Computed values

HSE06-D3(BJ)//r2SCAN+rVV10 gives the reaction N-H* + Ru(EtCp)2 → N-Ru(EtCp)* + EtCpH (Ru(EtCp)2 = bis(ethylcyclopentadienyl)ruthenium) at a full inhibitor layer of HCOOH (bound by HCOOH + NH2* → CHO2* + NH3; 4.3 per nm²), less one molecule per cell, on amorphous Si3N4 with surface densities of 4.3 NH2 and 4.3 NH per nm² (1.16 nm² cell) (remark: not checked against measurements; its edge-sharing tetrahedra may be unusually reactive; one patch of a glass that a learned potential made; the slab has a lower form) a reaction energy (from the separated reactants to the adsorbed products) of 0.94 eV.
DFT (LDA) predicts that Sc-substituted wurtzite AlN (50% of all cation sites) with substitution limited to every second c-plane cation layer (stress-free, Al24Sc24N48 cell) has a lattice constant a of 3.306 Å and a lattice constant c of 5.033 Å.
LDA on r2SCAN+rVV10 geometries gives a proton bound to O at the 180° domain wall on (100) in tetragonal BaTiO3 (with a and b clamped to SrTiO3, charge +1, defect at (0.5, 0.5, 0) of the non-polar parent's cell, one defect per 65 Å² of wall, wall moving held flat) (remark: not checked against measurements; may not be converged with the cell's length) a barrier for the same area of wall without the defect of 0.350 eV.
CCSD(T)//ωB97X-D3(BJ) predicts that Br atom loss from gaseous AlClBr2 to form AlClBr (remark: not checked against measurements) has a bond dissociation energy at 0 K of 4.22 eV.
transition-state theory on optB88-vdW//r2SCAN+rVV10 gives the reaction Hf(NMe2)4 → C8H23HfN4* + H* (by C-H scission; Hf(NMe2)4 = tetrakis(dimethylamido)hafnium) at a full inhibitor layer of butanethiol (bound by BuSH → C4H9S* + ½ H2; 6.1 per nm²) on clean cobalt (0001) surface (1.47 nm² cell, gas at 10 Pa) (remark: not checked against measurements; a surface atom is drawn up, over an unknown barrier; from a constrained structure, not a true saddle; the final products' energy is unknown; with estimated vibrations) a log10 of the net rate per site in s⁻¹, ignoring competing reactions (150 °C) of -59.2, a log10 of the net rate per site in s⁻¹, ignoring competing reactions (250 °C) of -48.9 and a log10 of the net rate per site in s⁻¹, ignoring competing reactions (350 °C) of -41.9.
B2GP-PLYP-D3(BJ)//ωB97X-D3(BJ) gives the gas-phase dissociative ionization e⁻ + SF4Cl → SF4⁺ + Cl + 2 e⁻ (remark: not checked against measurements) a thermochemical threshold energy at 0 K of 11.86 eV.
HSE06 on r2SCAN geometries gives F-43m 3C-SiC with Ga impurities filling 3.12% of the C sites (N_Ga = 1.5×10²¹ cm⁻³) (periodic array of neutral dopants, at the undoped r2SCAN lattice, no spin-orbit coupling) (remark: not checked against measurements; the valence band edge is ill-defined) a calculated mean energy of the second-lowest minority-spin Ga p level in the gap (above the valence band edge) of 1.43 eV, a calculated bottom of the second-lowest minority-spin Ga p level in the gap (above the valence band edge) of 1.43 eV, a calculated top of the second-lowest minority-spin Ga p level in the gap (above the valence band edge) of 1.43 eV, a filling of the second-lowest minority-spin Ga p level in the gap of 50 % and a share on Ga of the second-lowest minority-spin Ga p level in the gap of 30 %.
r2SCAN with semicore states predicts that an O atom (bonded to 3 In and 1 Zn at 1.93 to 2.47 Å) in amorphous InGaZnO4 of low density (5.53 g/cm³) (defect-free, quenched sample 6) (remark: such values missed their lab check; a learned potential made the glass; the sign means little, as η is near 1) has a quadrupole coupling C_Q of ¹⁷O of 1.95 MHz.